monoclinic AlBN2 (Pm, monoclinic), under an applied pressure of 2.5 GPa by rev-vdW-DF2 => lowest Γ-point phonon frequency excluding acoustic modes (imaginary reported as negative) 278.4 cm-1, directionally averaged lattice thermal conductivity κL at 300 K 71.55 W/mK, isotopically pure lattice thermal conductivity κ_pure at 300 K, averaged over x, y and z 72.37 W/mK
NaRa2O6I (Fm-3m) by HSE06 => lowest Γ-point phonon frequency excluding acoustic modes (imaginary reported as negative) 83.75 cm-1
monoclinic CaO4W (P2/c, monoclinic) by r²SCAN+D3(BJ)-ATM => lowest Γ-point phonon frequency excluding acoustic modes (imaginary reported as negative) 83.69 cm-1, direction-averaged optical dielectric constant 3.931, zero-frequency electronic refractive index (directional average) 1.983 [experiment: CaO4W (I41/a): refractive index = 1.92 (at 430 nm); CaO4W (scheelite, I41/a): electronic permittivity = 3.65 (in the basal plane)]
tetragonal TaW4 (I4/mmm, tetragonal) by PBEsol => lowest Γ-point phonon frequency excluding acoustic modes (imaginary reported as negative) 106.8 cm-1, ab-plane electron-phonon resistivity at 300 K 3.981 micro-ohm cm, phonon-limited resistivity along the c axis at 300 K 4.539 micro-ohm cm, total EPC strength λ 0.142, electronic MFP λe (T = 300 K) 31.68 nm [experiment: Ta0.2W0.8 (alloy, Im-3m): resistivity = 10.5 μΩ cm (polycrystal, powder metallurgy, read from smoothed curve)]
Tl4PI (R-3m), on the lattice of Cs4PI by PBEsol => lowest Γ-point phonon frequency excluding acoustic modes (imaginary reported as negative) -91.06 cm-1
rhombohedral CuPtSrZn (R3m, rhombohedral), uniaxially strained by +2.4% along [1-100], zero transverse strain by r²SCAN => lowest Γ-point phonon frequency excluding acoustic modes (imaginary reported as negative) 63.42 cm-1
monoclinic Co2NiTa2V (C2/m, monoclinic) by PBEsol => lowest Γ-point phonon frequency excluding acoustic modes (imaginary reported as negative) 104.8 cm-1
rhombohedral F6NiSn (R-3, rhombohedral), under an applied pressure of 10 GPa by PBEsol => lowest Γ-point phonon frequency excluding acoustic modes (imaginary reported as negative) 145.7 cm-1
trigonal S2Se4Sn3 (P3m1, trigonal), uniaxial strain ε = -0.5% along [0001] by rVV10 => lowest Γ-point phonon frequency excluding acoustic modes (imaginary reported as negative) 21.89 cm-1
CsRb3K2As2 (P3m1), -2% uniaxial strain along [0001] by PBEsol => lowest Γ-point phonon frequency excluding acoustic modes (imaginary reported as negative) 37.45 cm-1
cubic AsCu3S4 (P-43m, cubic), +3% biaxial strain in (111), no Poisson relaxation by PET-MAD-S 1.6 (machine-learned potential) => lowest Γ-point phonon frequency excluding acoustic modes (imaginary reported as negative) 84.22 cm-1
orthorhombic AgSe3SrY (Cmcm, orthorhombic) by r²SCAN => lowest Γ-point phonon frequency excluding acoustic modes (imaginary reported as negative) 40.80 cm-1
hexagonal CaGa2Pt4Y (P-6m2, hexagonal) by PBEsol => lowest Γ-point phonon frequency excluding acoustic modes (imaginary reported as negative) 58.34 cm-1, ab-plane electron-phonon resistivity at 300 K 19.48 micro-ohm cm, phonon-limited resistivity along the c axis at 300 K 32.47 micro-ohm cm, total EPC strength λ 0.404, electronic MFP λe (T = 300 K) 6.672 nm
monoclinic AlCuTe2 (Pm, monoclinic), under an applied pressure of 0.5 GPa by HSE06+D3 (remark: doubtful) => lowest Γ-point phonon frequency excluding acoustic modes (imaginary reported as negative) 30.69 cm-1
monoclinic Al2AsGaInN3 (Pm, monoclinic) by PET-MAD-S 1.6 (machine-learned potential) => lowest Γ-point phonon frequency excluding acoustic modes (imaginary reported as negative) 67.30 cm-1
monoclinic S3Zr (P21/m, monoclinic), uniaxial strain ε = -1% along [100] by r²SCAN+D3(BJ) => lowest Γ-point phonon frequency excluding acoustic modes (imaginary reported as negative) 83.15 cm-1